An O atom (bonded to 3 Ga; 2.95 Å from the defect) at an O vacancy holding one H (charge +1; as H on metal; the missing O was bonded to 2 Ga and 1 Zn; nearest metals Ga at 1.7 Å, Zn at 2.0 Å, Ga at 2.5 Å, Ga at 2.8 Å and Ga at 3.2 Å) in non-crystalline Ga-Zn oxide of metal composition Ga:Zn = 5:1 was studied in DFT-r2SCAN (remark: not checked against measurements; a learned potential made the glass; without the cell's charged background, about 0.2 eV higher per unit of positive charge; with the core hole its sign may differ), where its O 1s binding energy shift in the initial-state approximation, relative to the O mean in the pristine film equals 0.21 eV and its initial-state O 1s core-level shift (CLS) from the same atom's binding energy in the pristine structure equals -0.09 eV.